Formula, Symmetry, System, Method, Remark, Result
Ga3AlP4 (gallium aluminum phosphide), I-42m, "Cr-for-Ga substitution, on the 2a site, fractional coordinates 0, 0, 0", r²SCAN with HSE06 band edges, -, zero phonon line (hole capture at charge -1) 1.35 eV; relaxation energy (hole capture at charge -1) 0.16 eV; mean phonon energy (hole capture at charge -1) 31 meV; lower bound on the Huang Rhys factor (hole capture at charge -1) 5.0; classical barrier to nonradiative capture (hole capture at charge -1) 2.31 eV; emission peak if radiative (hole capture at charge -1) 1.20 eV
zinc pyroarsenate (Zn2As2O7), C2/c, "Mo-for-As substitution, 8f site at (0.07, 0.48, 0.87)", r²SCAN with HSE06 band edges, -, zero phonon line (hole capture at charge 0) 3.20 eV; relaxation energy (hole capture at charge 0) 0.93 eV; mean phonon energy (hole capture at charge 0) 82 meV; lower bound on the Huang Rhys factor (hole capture at charge 0) 11.3; classical barrier to nonradiative capture (hole capture at charge 0) 1.40 eV; emission peak if radiative (hole capture at charge 0) 2.28 eV
CaGa2S4, Fddd, "Ga on S's site, site 32h at 0.0 0.34 0.5", r²SCAN with HSE06 band edges, further charges may be stable, zero phonon line (hole capture at charge -1) 2.34 eV; relaxation energy (hole capture at charge -1) 0.73 eV; emission peak if radiative (hole capture at charge -1) 1.61 eV; emission width at 300 K (hole capture at charge -1) 0.47 eV
Sr3Sc2O6 (strontium scandium oxide), I4/mmm, "N-for-O substitution, at (0, 0, 0.3) on a 4e lattice site", r²SCAN with HSE06 band edges, further charges may be stable, zero phonon line (electron capture at charge 0) 2.45 eV; relaxation energy (electron capture at charge 0) 1.12 eV; mean phonon energy (electron capture at charge 0) 46 meV; lower bound on the Huang Rhys factor (electron capture at charge 0) 24.2; classical barrier to nonradiative capture (electron capture at charge 0) 0.39 eV; emission peak if radiative (electron capture at charge 0) 1.32 eV